Calculated properties

When K<sub>2</sub>AgGaCl<sub>6</sub> in #225 (-1.5% biaxial strain in (111), no Poisson relaxation) is calculated with HSE06@PBE, the calculated electronic band gap is 2.01 eV.
We ran HSE06@PBE on ordered In<sub>0.125</sub>Al<sub>0.875</sub>N in #6 (cell parameters taken from GaAl<sub>7</sub>N<sub>8</sub>) and found that its calculated electronic band gap is 4.33 eV.